Task: estimate the DFT-HSE06 result for TaCu2 [Immm].
Answer: mean atomic volume 13.9 Å3/atom

Task: estimate the PET-OMat-S (machine-learned potential) result for V3Co4Ge4 [#71].
Answer: mean atomic volume 13.3 Å3/atom

Task: estimate the DFT-r2SCAN result for TiCo3Al5 [Imm2].
Answer: mean atomic volume 14.8 Å3/atom

Q: What does r²SCAN+D3(BJ) give for TiNb3S8 [#164]?
A: The mean atomic volume is 19.2 Å3/atom.

Task: estimate the DFT-r2SCAN result for CdZn4Se5 [#139].
Answer: mean atomic volume 19.8 Å3/atom

Task: estimate the DFT-PBEsol result for Ti4GaSn [#187].
Answer: mean atomic volume 16.7 Å3/atom

Task: estimate the SevenNet-0 (machine-learned potential) result for Mn2Cu3Ge [#194] (remark: not the ground state).
Answer: mean atomic volume 13.5 Å3/atom

Task: estimate the DFT-PBEsol result for Ta3Ti5 [#155].
Answer: mean atomic volume 17.0 Å3/atom

Task: estimate the DFT-r2SCAN result for Ga2Al3NP4 [#160].
Answer: mean atomic volume 18.2 Å3/atom

Task: estimate the MACE-MPA-0 (machine-learned potential) result for NiMoSb2 [#194].
Answer: mean atomic volume 18.7 Å3/atom

Task: estimate the rev-vdW-DF2 result for SbS2 [#12] ((001) in-plane biaxial strain of +1.5%).
Answer: mean atomic volume 23.8 Å3/atom

Q: What does DFT-r2SCAN give for Cr2ZrTi2CO4 [#44] (remark: doubtful)?
A: The mean atomic volume is 10.3 Å3/atom.

Task: estimate the PET-OMAD-S (machine-learned potential) result for Ba2PbBr3I3 [#174].
Answer: mean atomic volume 34.1 Å3/atom

Q: What does DFT-PBEsol give for CrAl2Mo2C5 [R3m]?
A: The mean atomic volume is 9.5 Å3/atom.

Task: estimate the DFT-HSE06 result for Na2CaBe2F8 [#166].
Answer: mean atomic volume 11.2 Å3/atom

Q: What does DFT-r2SCAN give for RuCo4Ni3 [#25] (remark: doubtful)?
A: The mean atomic volume is 11.2 Å3/atom.